Crystal & System & Method & Calculated band gap E$_{g}$ [eV] \\
\hline
TiF$_{3}$ & atomically thin sheet, -2% in-plane biaxial strain & HSEsol & 2.8 \\